Computed values

We ran HSE06 hybrid DFT on an O vacancy in amorphous In-Zn oxide (In:Zn = 1:3) (153-atom sample no. 5) (remark: a learned potential made the glass; not checked against measurements; the RPA puts such levels lower in energy) and found that its CTL (+2/0) depth from the CBM, most stable site at each charge is -0.07 eV.
We ran r2SCAN meta-GGA on an O atom (bonded to 1 In, 1 Ga and 2 Zn; to 1 In, 2 Ga and 1 Zn without the defect; 2.18 Å from the defect) at an O vacancy holding one H (charge +1; as H on metal; the missing O was bonded to 1 In, 1 Ga and 2 Zn; nearest metals Ga at 1.9 Å, Zn at 2.3 Å, Zn at 2.4 Å, In at 2.5 Å and Zn at 3.2 Å) in amorphous InGaZnO4 (a-InGaZnO4) (remark: not checked against measurements; a learned potential made the glass; without the cell's charged background, about 0.2 eV higher per unit of positive charge; with the core hole its sign may differ) and found that its O 1s binding energy shift in the initial-state approximation, relative to the O mean in the pristine film is 0.17 eV and its defect-induced initial-state shift in the O 1s binding energy of the same atom is 0.42 eV.
When the bond-breaking step that turns adsorbed CHNH into adsorbed CNH plus hydrogen adatom on Al/Ni-terminated NiAl(110) is calculated with harmonic transition-state theory on rev-vdW-DF2 (remark: this method missed its lab check on barriers), the lg(k_fwd/s⁻¹) at 200 °C is 3.9, the lg(k_fwd/s⁻¹) at 300 °C is 5.6, the lg(k_fwd/s⁻¹) at 400 °C is 6.7 and the log₁₀(k_−1/s⁻¹), reverse step, per site with θ = 1 for each reacting adsorbate, T = 300 °C is 6.4.
We ran transition-state theory on HSE06-D3(BJ)//r2SCAN+rVV10 on the reaction SiH2Cl2(g) → SiHCl2* + H* (dissociative adsorption) at the two atoms of one dimer (bare Si and bare Si) on clean Si(001)-2×1, with one C atom in the nearest like top site that isn't bonded to the site (2.36 nm² cell) (remark: r2SCAN+rVV10 missed its lab check on barriers) and found that its lg(r/s⁻¹) per free surface site, gas → TS, 1 Torr, 400 °C is 3.6, its lg(r/s⁻¹) per free surface site, gas → TS, 1 Torr, 600 °C is 3.1, its lg(r/s⁻¹) per free surface site, gas → TS, 1 Torr, 800 °C is 2.8, its lg(r/s⁻¹) per free surface site, gas → TS, 1 Torr, 1000 °C is 2.7, its common logarithm of the rate constant in s⁻¹ for the adsorbed reactant to cross the barrier at 400 °C is 10.2 and its common logarithm of the rate constant in s⁻¹ for the adsorbed reactant to cross the barrier at 600 °C is 10.5.
We ran r2SCAN+rVV10 with HSE06 band edges on interstitial N in zinc-blende InP [F-43m] (with the pure elements as reservoirs) (remark: a lower state may be missing; not checked against measurements) and found that its defect formation enthalpy with the Fermi energy at midgap is 2.46 eV and its most stable charge state with the Fermi level at midgap is 0.00 e.
When the product complex of the gas-phase silylation Ru(dmpd)2 + SiH4 → Ru(SiH3)(dmpd) + Hdmpd (singlet; Hdmpd: 2,4-dimethyl-1,3-pentadiene, dmpd: 2,4-dimethylpentadienyl) is calculated with ωB97X-D3(BJ), the d(Ru–C) for the bond broken by the reaction is 2.15 Å, the MBO of the Ru–C bond that breaks in the reaction is 2.25, the d(H–Si) for the bond broken by the reaction is 2.77 Å, the MBO of the H–Si bond that breaks in the reaction is 0.00, the r(Ru–Si) for the bond made in the reaction is 2.36 Å and the ruthenium-silicon bond order from Mayer analysis for the bond that the reaction forms is 0.84.
When an O atom (bonded to 3 Ga; 3.56 Å from the defect) at interstitial H (charge +1; as a hydroxyl; nearest metals Ga at 2.3 Å, Zn at 2.6 Å, Ga at 2.9 Å, In at 3.1 Å and Ga at 3.2 Å) in a-In–Ga–Zn–O with cation ratio In:Ga:Zn = 2:2:1 is calculated with r2SCAN meta-GGA (remark: not checked against measurements; a learned potential made the glass; includes a lasting rearrangement of the glass; without the cell's charged background, about 0.2 eV higher per unit of positive charge; with the core hole its sign may differ), the O 1s binding energy shift in the initial-state approximation, relative to the O mean in the pristine film is 0.73 eV and the defect-induced initial-state shift in the O 1s binding energy of the same atom is -0.04 eV.
When the aqueous oxidation of the Si-Si bond of Si(SiH3)(CH3)(OH)-SiH3 (a cluster model of silicon with carbon) by HO2⁻ (explicit solvation by 3 extra waters, 1 molar etchant, oxidation in more than one elementary step) is calculated with LC-ωPBE-D3(BJ)/SMD//B3LYP-D4 (remark: this method missed its lab check), the Gibbs energy of activation at 25 °C taken as the largest increase from the reactants or any preceding minimum is 56.9 kJ/mol and the log₁₀(k_TST/s⁻¹) per bond (25 °C, [etchant] = 1 M) is 2.8.
When substitutional Al on the Hf site with a paired O vacancy at the 180° domain boundary on the (010) plane in polar Pca2₁ Hf0.5Zr0.5O2 (Pbca-like DW, reversed tetragonal mode, in-register polar layers, c-layered cations, q = +1, pair at nonpolar parent positions (0, 0, 0) and (0.25, -0.25, 0.25), O site (CN = 3), ADW = 53 Å² per pair, DW motion via the through-cation-plane O path) is calculated with r2SCAN on r2SCAN+rVV10 geometries (remark: not checked against measurements), the domain-wall propagation barrier in the absence of the defect, at equal wall area is 0.774 eV.
We ran PBEsol ΔSCF on r2SCAN+rVV10 geometries on a surface Ru atom (bonded to H, 6 Al and 4 Ru; 0.1 Å above the adsorbate-free surface's top heavy atom; one of 2 alike) beside adsorbed atomic H on clean RuAl(110) (coverage 1.00 × 10¹⁴ cm⁻²) (remark: its lab check passed, but had no case like this) and found that its Ru 3d5/2 binding energy shift relative to the substrate peak is -0.05 eV.
When the reaction Cu(dmap)* → Cu* + dmap* on Al-terminated θ-CuAl2(001) (dmap: 1-dimethylamino-2-propoxide) is calculated with harmonic transition-state theory on RPBE//rev-vdW-DF2 (remark: the saddle has no imaginary mode on a rigid slab; the surface itself rearranges), the lg(k_fwd/s⁻¹) at 200 °C is 8.4, the lg(k_fwd/s⁻¹) at 300 °C is 9.2 and the lg(k_fwd/s⁻¹) at 400 °C is 9.7.
When the etch step *GaCl + *N + HF(g) + HF(g) → *GaCl-F + *N-H + HF(g) (HF splitting its H-F bond over GaCl and N, with a second HF as the proton's relay) on GaN(0001), with three Cl for every four top Ga atoms (starting geometry around one N atom: N-Ga bonds of 1.93, 1.94, 1.95 and 1.98 Å, in a cell of 1.05 nm²) is calculated with ωB97M-V//r2SCAN+rVV10 (remark: not checked against measurements; a higher saddle may lie on the way; other bonds change too; the polar slab has an unscreened field; the saddle covers only a later part of the step), the energy barrier from the adsorbed state is 1.89 eV, the apparent activation barrier relative to the separated reactants is 0.92 eV and the Ea,overall (largest rise from any state to a later one, incl. desorption) is 1.89 eV.
We ran ωB97M-V//ωB97X-D3(BJ) on gaseous SiBr(OMe)3 (name: bromotrimethoxysilane) (remark: not checked against measurements) and found that its ionization energy without geometry relaxation is 10.53 eV and its IP_ad is 9.83 eV.
We ran rev-vdW-DF2 on the Langmuir–Hinshelwood step Zn(C2H5)2* + MoO2Br2* → Zn(C2H5)2Br* + MoO2Br* on Mo(110) (remark: this method missed its lab check; no saddle, and the path may rise further; a reactant or product has no intact minimum) and found that its maximum energy along the proposed reaction path, relative to the separately adsorbed reactants is 0.81 eV.
We ran r2SCAN-D4//ωB97X-D3(BJ) on the gas-phase reaction Ru(C2H5)Cp(CO)2 + HOSiH2OSiH2OH → Ru(OSiH2OSiH2OH)Cp(CO)2 + C2H6 (second reactant: a molecular model of a pair of neighbouring silanols; surface modeled: silica) (remark: not checked against measurements) and found that its ΔHr(T = 298 K) is -27.4 kJ/mol.
When one H2 molecule in hydrogenated amorphous carbon (a-C:H) with 36% H (modelled as C96H54) (at one cell's lowest site, centred 2.67 Å from the nearest atom of the undisturbed glass, closest contact H to H 2.69 Å) is calculated with PBE0-D3(BJ) on r2SCAN+rVV10 geometries (remark: not checked against measurements; the glass is a bond-switching model), the solution energy (relative to the free gas, negative if bound) is -0.17 eV.
When CH2C(C)CH adsorbed on N-terminated ε-TaN(10-11) is calculated with RPBE//rev-vdW-DF2 (remark: the same calculation in rev-vdW-DF2 missed its lab check), the formation energy (reference species: CH4(g), H2(g)) is 5.39 eV.
When the reaction SiH3SiHSiH3* → SiH3SiH* + SiH3* on Si-terminated CoSi2(111) is calculated with optB88-vdW//rev-vdW-DF2 (remark: the same calculation in rev-vdW-DF2 missed its lab check; a bond is so stretched that an adsorbate may be little more than its pieces; the saddle has no imaginary mode on a rigid slab), the Ea from the adsorbed reactant is 0.12 eV.
We ran ωB97M-V//ωB97X-D3(BJ) on Br-atom loss on electron ionization of gaseous CBr2 (products: CBr⁺ + Br + 2 e⁻) and found that its thermochemical reaction threshold ΔE(0 K) is 11.32 eV.
When Ti(HI)(NH)I on N/Ti-terminated TiN(100) is calculated with rev-vdW-DF2, the Ti–N bond distance in the adsorbate is 1.80 Å and the N–H bond distance in the adsorbate is 1.02 Å.
When a Zn_La center in A-lanthanum(III) oxide (net spin moment: 3 μB for charge +2, 2 μB for charge +1) is calculated with HISS (remark: the same atoms are lower as another defect; the spin is unsure; the host also self-traps holes; such values missed their lab check), the vertical valence-band-to-defect transition energy, initial charge +2 is 2.30 eV.
When an In atom (bonded to 5 O; to 6 O without the defect; 2.39 Å from the defect) at an O vacancy (charge 0; the missing O was bonded to 4 In; nearest metals In at 1.7 Å, In at 1.9 Å, In at 2.4 Å, In at 2.7 Å and In at 3.6 Å) in a-In–Ga–Zn–O with cation ratio In:Ga:Zn = 2:1:1 is calculated with LAK on r2SCAN geometries (remark: such values missed their lab check, which had only other elements; a learned potential made the glass; the sign means little, as η is near 1), the nuclear quadrupole interaction constant C_Q(¹¹⁵In) is 318 MHz.
When an O atom (of a hydroxyl; neighbours Zn at 2.04 Å (which has 4 O), Zn at 2.06 Å (3 O), Zn at 2.10 Å (5 O); H at 0.970 Å; 0.97 Å from the defect) at interstitial H (charge -1; as a hydroxyl; nearest metals Zn at 2.5 Å, Zn at 2.5 Å, Zn at 2.6 Å, Zn at 2.6 Å and In at 2.7 Å) in amorphous oxide of In and Zn in the atomic ratio 1:2 is calculated with r2SCAN meta-GGA (remark: not checked against measurements; a learned potential made the glass; it may ionize in a larger cell; metals trap two of the electrons, and in HSE06 such forms are almost never as stable as charge +1; without the cell's charged background, about 0.2 eV higher per unit of positive charge; with the core hole its sign may differ), the O 1s binding energy shift in the initial-state approximation, relative to the O mean in the pristine film is 0.69 eV and the defect-induced initial-state shift in the O 1s binding energy of the same atom is 0.49 eV.
We ran GGA-PBEsol on the band of the Si-O stretch of OH bonded to Si (mixed with the motion of the slab's own bonds; 2 modes per cell) at the reacting site after the step O-H* + O-SiMe2(NMe2)* → (O)2SiMe2* + HNMe2 (earlier: SiMe2(NMe2)2 binds at O-H and loses NMe2 as HNMe2) on amorphous SiO2 with 4.1 OH/nm² (supercell cross-section 1.5 nm²) (remark: one small patch, and a learned potential made the glass; the product may have lower forms) and found that its mean internuclear distance r of the bonds taking part in the stretch is 1.619 Å.
When the reaction Hf(N(CH3)2)3(NH2)* → Hf(N(CH3)2)3* + NH2* on Hf/N-terminated HfN(100) is calculated with rev-vdW-DF2, the dTS(Hf-N), breaking bond is 3.63 Å, the imaginary frequency of the transition state (magnitude, rigid slab) is 93 cm⁻¹, the total net Bader charge of the adsorbed species in the TS geometry is -1.08 e and the zero-point vibrational energy correction to the forward reaction barrier is -0.05 eV.
We ran transition-state theory on RPBE with r2SCAN+rVV10's prefactor on a single Ru atom adsorbed on a pseudomorphic Pt bilayer on Ir(111) (remark: not checked against measurements; the added element's arrangement is assumed; only a scale, as the barrier is under 3 kT) and found that its single-path hopping rate in the most favourable direction at 400 °C is 1.3e+11 s⁻¹.
When the gas-phase reaction Ti(NiPr2)(OMe)3 → Ti(NHiPr)(OMe)3 + propene is calculated with ωB97M(2)//PBE0-D3(BJ) (remark: not checked against measurements), the 298 K reaction enthalpy is 77.3 kJ/mol.
We ran B3LYP-D4/C-PCM on the second transition state in the aqueous cleavage of the Si-O bond of Si(CH3)3-OSiH3 (a cluster model of a low-k organosilicate) by HF2⁻ (3 further explicit waters, etchant at 1 mol/L, associative path; at this point: Si-O breaks and H transfer) and found that its Si–O(leaving group) distance is 2.265 Å and its magnitude of the imaginary vibrational frequency is 102 cm⁻¹.
When a neutral P atom interacting with a neutral Cl atom in vacuum (lowest-energy electronic solution found, vs. two non-interacting atoms) is calculated with scalar-relativistic PBE0 (remark: not checked against measurements), the energy relative to the separated atoms at R = 1 Å is 72.49 eV, the energy relative to the separated atoms at R = 1.1 Å is 45.43 eV, the energy relative to the separated atoms at R = 1.2 Å is 27.11 eV, the energy relative to the separated atoms at R = 1.3 Å is 15.14 eV, the energy relative to the separated atoms at R = 1.4 Å is 7.504 eV and the energy relative to the separated atoms at R = 1.5 Å is 2.716 eV.
When an isolated pair of neutral Kr and Cd atoms (lowest electronic state found, relative to the separate atoms) is calculated with scalar-relativistic ωB97M-V (remark: not checked against measurements), the energy relative to the separated atoms at R = 3.5 Å is 0.034 eV.
When an O atom (in C2F3O2; bonded to C, and to 3 Mg of the surface) of the adsorbed product of the step OH* + CF3COOH → O2CCF3* + H2O on hydroxylated MgO(111), with 13.1 bridging OH per nm² (coverage 1.09 per nm²) is calculated with r2SCAN ΔSCF on r2SCAN+rVV10 geometries (remark: not checked against measurements; the product may have lower forms), the O 1s core-level shift with respect to C-bound O in gaseous CF3COOH is -3.75 eV, the initial-state O 1s chemical shift referenced to C-bonded O in the free CF3COOH molecule is -2.24 eV and the core-hole screening part of the O 1s CLS relative to O bonded to C in an isolated CF3COOH molecule is -1.51 eV.
When P42/nmc-phase HfO2 whose cation sites are 3.12% Ba and whose O sites are 1.56% vacant, the vacancies compensating the dopant (coherent with the (001) plane of the polar phase at +1% biaxial strain, in its own most stable orientation, one SQS supercell (Hf31BaO63)) is calculated with r2SCAN+rVV10 (remark: the tetragonal cell is distorted, and is tetragonal only on average), the average Bader charge of Ba is 1.55 e, the average Bader charge of Hf is 2.73 e and the average Bader charge of O is -1.37 e.